Computed values

We ran PBEsol on LiTaRuSn in F-43m and found that its bulk modulus is 175 GPa.

When Cd2PbS2Te in No. 44 is calculated with HISS, the bulk modulus is 34 GPa.

When ordered Hf0.5Zr0.5Si in No. 38 is calculated with PBEsol, the bulk modulus is 156 GPa.

When MgZnSe2 in Pmc21 is calculated with PET-MAD-S 1.6 (machine-learned potential), the bulk modulus is 53 GPa.

We ran MACE-MPA-0 (machine-learned potential) on InGa2AlSb4 in C2/m and found that its bulk modulus is 47 GPa.

When AgPtY2 in No. 38 is calculated with PET-OMat-S (machine-learned potential), the bulk modulus is 82 GPa.

When AsBrTe in No. 156 is calculated with HSE06+D3(BJ), the bulk modulus is 35 GPa.

We ran PET-MAD-S 1.6+D3(BJ) (machine-learned potential) on Ca2In2S5 in P-3m1 and found that its bulk modulus is 42 GPa.